[HSE06, on r²SCAN's cells] cubic ordered CsIn0.5Al0.5F3 (Fm-3m): HSE06 gap pressure coefficient ∂Eg/∂p = -61.2 meV per GPa, HSE06 band gap volume deformation potential = 2.59 eV
[PBE+U] tetragonal Ni2(AsO4)F (I4_1/amd): ρ_calc = 4.56 g/cm³
[DD-r²SCANH with spin-orbit coupling] tetragonal Na2CaSbH (P4/mmm): calculated E_gap = 1.4 eV
[r²SCAN+rVV10] CuAl3Te5 (C2221): net spin moment = 0.0 μB/atom
[r2SCAN] hexagonal Sc3Be2Si4 (P-62m): net spin moment = 0.0 μB/atom
[r2SCAN] triclinic Na3BiOsVO8 (P1): ρ_calc = 5.39 g/cm³, decomposition energy (negative if stable) = 60 meV/atom, cohesion energy = 4.74 eV per atom
[r2SCAN] URuGe (P-62m): ρ_calc = 12.37 g/cm³, decomposition energy (negative if stable) = 13 meV/atom, cohesion energy = 5.76 eV per atom, electronic density of states at the Fermi level N(EF) = 0.48 per eV per atom
[PBE] cubic BaGeF6 (Fm-3m): ρ_calc = 3.10 g/cm³, decomposition energy (negative if stable) = 21 meV/atom, cohesion energy = 4.63 eV per atom [expt.: BaGeF6 (R-3m): density = 4.56 g/cm³]
[PBE] cubic FeCo4Al3 (Im-3m): ρ_calc = 6.69 g/cm³, decomposition energy (negative if stable) = 21 meV/atom, cohesion energy = 4.87 eV per atom, electronic density of states at the Fermi level N(EF) = 0.43 per eV per atom
[HSE06] orthorhombic Tl2Au4S3 (Pmmn): net spin moment = 0.0 μB/atom
[r2SCAN] orthorhombic ordered Rb0.5Na0.5O (Pnma): V/N = 16 Å3/atom
[G0W0 from r²SCAN] CsB3O5 (Cc): calculated Eg,dir − Eg (G0W0, no excitonic effects) = 0.16 eV